1. FeUO₄ [Pca2₁]: r2SCAN+U net magnetization 0.00 μB/atom
2. CaC2-type BaO₂, K replacing Ba: the study of a defect (r2SCAN, along one configuration coordinate) full width at half-maximum (FWHM) of the defect-related PL band at 300 K 0.81 eV, Huang-Rhys factor of the defect 14.2
3. Sm₃InC(110) surface [Pm-3m]: r2SCAN work function φ 2.25 eV
4. Fe₅In₃Si₂ [Cmcm]: r2SCAN lowest energy change on exchanging the positions of two dissimilar atoms 0.54 eV
5. ZnMoTeO₆ [P2₁2₁2]: r2SCAN+rVV10 bulk modulus B 71 GPa
6. Be8Cd7PbSn16P32 [P-4]: r2SCANh net magnetization 0.00 μB/atom
7. Cu₂ZnSnTe₃Se(001) surface [Cm]: r2SCAN+rVV10 surface energy γ 0.46 J m-2
8. BaS₃(111) surface [P2₁2₁2]: r2SCAN+rVV10 surface energy γ 0.41 J m-2
9. Zr₄PdSi(111) surface [P4/mcc]: r2SCAN work function φ 3.73 eV
10. TiTa3N4 [Pm-3m], (110) surface: r2SCAN (remark: perhaps lowered by a distortion) surface energy γ 1.83 J m-2
11. Ag₂SnTe₃ [Cc]: the study of doping limits (r2SCAN+rVV10, against HSE06's band edges) n-type doping limit (E_CBM − EF) -0.076 eV, p-type pinning level E_pin − E_VBM -0.24 eV
12. Y₄AgS₂ [R-3m]: r2SCAN bulk modulus B 70 GPa
13. Zn₁₆Ga₈PO₁₆N₇ [Pm], gap: own, wavelength: 589, thickness: 500: r2SCAN with independent particles and B3LYP's gap difference in optical absorption threshold between polarizations 0.05 eV, abs. coeff. (589 nm) 0.00 per μm, maximum theoretical power conversion efficiency (PCE) of a solar absorber layer 500 nm thick 12.3 %, independent-particle electronic dielectric constant 4.40
14. Ga2GeTe [I-42d]: PBEsol ρ 5.37 g/cm^3, energy above the convex hull of competing phases -1 meV per atom
15. Zn₃BeS₄ [R3m], P interstitial: r2SCAN, against HSE06's band edges donor energy level below the bottom of the conduction band 2.41 eV, defect acceptor level above the valence band edge 1.99 eV, deepest defect level measured from the nearest band edge 1.84 eV
16. CaNbO3 [Pnma], neutral O vacancy, O-rich: r2SCAN ΔEf 5.93 eV